First-principles data

We ran ωB97X-D3(BJ) on gaseous GaCl(OMe)⁻ (singlet, anion of: chloro(methoxo)gallium) and found that its zero-point energy is 1.130 eV, its lowest harmonic wavenumber is 56 cm-1 and its highest harmonic wavenumber is 3050 cm-1.
When gaseous P(O)H2 (name: dihydridooxophosphorus) is calculated with ωB97X-D3(BJ), the zero-point energy is 0.544 eV.
When gaseous SiF3(OiPr)⁺ (doublet, cation of: trifluoro(isopropoxy)silane) is calculated with ωB97X-D3(BJ), the zero-point energy is 2.880 eV.
When gaseous [(CuBr)2]⁺ (doublet, cation of: copper monobromide dimer) is calculated with ωB97X-D3(BJ), the zero-point energy is 0.068 eV.
We ran ωB97X-D3(BJ) on gaseous Sb2⁺ (doublet, cation of: diantimony) and found that its zero-point energy is 0.019 eV and its harmonic wavenumber is 301 cm-1.
We ran ωB97X-D3(BJ) on gaseous GeH3Cl⁻ (doublet, anion of: chlorogermane) and found that its zero-point energy is 0.567 eV, its lowest harmonic wavenumber is 152 cm-1 and its highest harmonic wavenumber is 2036 cm-1.
We ran ωB97X-D3(BJ) on gaseous H2Se (name: hydrogen selenide) and found that its zero-point energy is 0.377 eV.
We ran ωB97X-D3(BJ) on gaseous In(OH)3⁻ (doublet, anion of: trihydroxoindium) and found that its zero-point energy is 1.012 eV, its lowest harmonic wavenumber is 108 cm-1 and its highest harmonic wavenumber is 3864 cm-1.